Calculated properties

At the PET-OMAD-S+D3(BJ) (machine-learned potential) level, Ca$_2$Al$_2$Te$_5$ (P$\bar{3}$m1) (-0.8% (0001) biaxial strain) shows an energy difference ΔE with respect to the unstrained lattice of 0.796 meV per atom and an average in-plane stress (tensile positive) of -0.518 GPa.
According to r²SCAN, Sn$_2$GeSeTe$_2$ (P3m1) (-1% (0001) biaxial strain) has an energy difference ΔE with respect to the unstrained lattice of 1.421 meV per atom and an average in-plane stress (tensile positive) of -0.733 GPa.
At the PET-OMAD-S (machine-learned potential) level, InGa4AlN6 (P3) (-0.5% uniaxial strain along [0001]) shows an energy difference ΔE with respect to the unstrained lattice of 0.269 meV per atom and a uniaxial stress (+ tensile, − compressive) of -1.466 GPa.
According to Tersoff (force field), 27H-SiC (P3m1) (under biaxial strain of +1% in the (0001) plane, other dimensions fixed) has an energy difference ΔE with respect to the unstrained lattice of 3.756 meV per atom and an average in-plane stress (tensile positive) of 6.018 GPa.
At the r²SCAN level, tetragonal PtS (under biaxial strain of +1.5% in the (001) plane, other dimensions fixed) shows an energy difference ΔE with respect to the unstrained lattice of 6.800 meV per atom and an average in-plane stress (tensile positive) of 3.834 GPa.
According to PBEsol, stannite Cu2HgSnTe4 (+3% biaxial (100) strain at constant perpendicular cell length) has an energy difference ΔE with respect to the unstrained lattice of 16.56 meV per atom and an average in-plane stress (tensile positive) of 2.869 GPa.
According to PBEsol, Cr$_2$Hf$_2$C$_3$ (R3m) (under biaxial strain of +2% in the (10$\bar{1}$0) plane, other dimensions fixed) has an energy difference ΔE with respect to the unstrained lattice of 14.11 meV per atom and an average in-plane stress (tensile positive) of 9.680 GPa.
According to PET-MAD-S 1.6 (machine-learned potential), hexagonal WSi2 (P6222) (+1.6% uniaxial strain along [1-100], other dimensions held) has an energy difference ΔE with respect to the unstrained lattice of 4.461 meV per atom and a uniaxial stress (+ tensile, − compressive) of 6.486 GPa.
At the rVV10 level, C$_6$H$_6$BFO$_2$ (P2$_1$/c) (under biaxial strain of +2% in the (010) plane, other dimensions fixed) shows an energy difference ΔE with respect to the unstrained lattice of 0.887 meV per atom and an average in-plane stress (tensile positive) of 0.693 GPa.
According to MACE-MPA-0 (machine-learned potential), LiCdInSe$_3$ (Cm) (+3% (010) biaxial strain) has an energy difference ΔE with respect to the unstrained lattice of 8.900 meV per atom and an average in-plane stress (tensile positive) of 1.646 GPa.
According to PBEsol, Ca$_2$Ga$_2$O$_5$ (Ima2) (+2% (001) biaxial strain) has an energy difference ΔE with respect to the unstrained lattice of 7.706 meV per atom and an average in-plane stress (tensile positive) of 5.225 GPa.
According to MACE-MPA-0 (machine-learned potential), CdHg3STe3 (Amm2) (+2% biaxial strain in the (001) plane) has an energy difference ΔE with respect to the unstrained lattice of 2.996 meV per atom and an average in-plane stress (tensile positive) of 0.694 GPa.
At the PET-OMat-S (machine-learned potential) level, Pt$_2$Pd$_3$Cu (P4/mmm) (+1.6% axial strain along [100] at fixed cross-section) shows an energy difference ΔE with respect to the unstrained lattice of 3.169 meV per atom and a uniaxial stress (+ tensile, − compressive) of 4.118 GPa.
At the HISS level, W$_2$MoCo$_3$ (Pmm2) (+1.2% (010) biaxial strain) shows an energy difference ΔE with respect to the unstrained lattice of 4.003 meV per atom and an average in-plane stress (tensile positive) of 3.665 GPa.
According to SevenNet-0 (machine-learned potential), ordered Cd$_{0.8}$Hg$_{0.2}$O (C2/m) (+1.2% (001) biaxial strain) has an energy difference ΔE with respect to the unstrained lattice of 1.714 meV per atom and an average in-plane stress (tensile positive) of 1.569 GPa.
At the SevenNet-0 (machine-learned potential) level, SrAuSn$_2$ (Cmcm) (-2% uniaxial strain parallel to [100]) shows an energy difference ΔE with respect to the unstrained lattice of 0.608 meV per atom and a uniaxial stress (+ tensile, − compressive) of -0.350 GPa.
At the MACE-MPA-0 (machine-learned potential) level, Ni$_8$N (Fm$\bar{3}$m) (+1% uniaxial strain parallel to [001]) shows an energy difference ΔE with respect to the unstrained lattice of 0.542 meV per atom and a uniaxial stress (+ tensile, − compressive) of 1.694 GPa.
According to rSCAN, Ba$_2$LaSbO$_6$ (R$\bar{3}$) (under biaxial strain of -1.5% in the (0001) plane, other dimensions fixed) has an energy difference ΔE with respect to the unstrained lattice of 7.941 meV per atom and an average in-plane stress (tensile positive) of -5.046 GPa.
According to PET-OMat-S (machine-learned potential), NbCo$_4$Pt (F$\bar{4}$3m) (under biaxial strain of +3% in the (001) plane, other dimensions fixed) has an energy difference ΔE with respect to the unstrained lattice of 29.54 meV per atom and an average in-plane stress (tensile positive) of 11.90 GPa.
According to PET-OMAD-S (machine-learned potential), RuAl$_2$ (Fddd) (+1% (001) biaxial strain) has an energy difference ΔE with respect to the unstrained lattice of 2.717 meV per atom and an average in-plane stress (tensile positive) of 3.128 GPa.
At the PET-OMAD-S (machine-learned potential) level, delafossite PdCoO2 (R-3m) (+3% shear strain between [1-100] and [0001]) shows an energy difference ΔE with respect to the unstrained lattice of 1.521 meV per atom and a shear stress of 1.660 GPa.
At the r2SCAN+D3(BJ) level, Ga$_5$Al$_3$Se$_5$S$_3$ (P3m1) (+0.75% uniaxial strain parallel to [1$\bar{1}$00]) shows an energy difference ΔE with respect to the unstrained lattice of 0.361 meV per atom and a uniaxial stress (+ tensile, − compressive) of 0.754 GPa.
At the optB88-vdW level, CsCl-type PdAl (-0.8% (001) biaxial strain) (remark: doubtful: the k-mesh, or the interpolation on it, may be too coarse) shows an energy difference ΔE with respect to the unstrained lattice of 0.121 meV per atom and an average in-plane stress (tensile positive) of -0.632 GPa.
According to r²SCAN, Mg$_2$GeSiO$_6$ (Cc) (+2.4% uniaxial strain parallel to [001]) has an energy difference ΔE with respect to the unstrained lattice of 3.652 meV per atom and a uniaxial stress (+ tensile, − compressive) of 4.917 GPa.